Simulation summary

* clean (0001) facet of Ru, reaction [C2H3O2]* + HfCp2Cl2 → Cl* + [C2H3O2]Hf(C5H5)2Cl* (HfCp2Cl2 = dichlorobis(cyclopentadienyl)hafnium) at a full inhibitor layer of acetic acid (bound by AcOH → C2H3O2* + ½ H2; 7.6 per nm²), 1.57 nm² periodic slab model: rev-vdW-DF2//r2SCAN+rVV10 (remark: not checked against measurements; from a constrained structure, not a true saddle) transition-state energy (relative to the separated reactants) 3.59 eV, activation barrier (from the adsorbed state) 3.98 eV
* amorphous 5:1:6 indium-gallium-zinc oxide, O atom (bonded to 2 In and 2 Zn; 2.94 Å from the defect) at an O vacancy (charge +2; the missing O was bonded to 3 In; nearest metals In at 2.3 Å, In at 2.5 Å, In at 3.0 Å, In at 3.2 Å and In at 3.3 Å): HSE06 on r2SCAN geometries (remark: such values missed their lab check; a learned potential made the glass; includes a lasting rearrangement of the glass) quadrupole coupling C_Q of ¹⁷O -2.12 MHz